Simulation summary

Crystal, Symmetry, Theory, Theoretical VBM–CBM gap [eV], measured
As4Se3S3, P31m, HSE06, 1.96, As4Se3S3 (amorphous): optical gap = 2.0 eV
NaFeO2, P3121, HSE06, 4.62, -
Cu2MoO5, I41/a, r2SCAN+U, 1.02, -
K₃AlGe₂Ta₄O₁₇, "C2/m, #12", HSE06, 3.94, -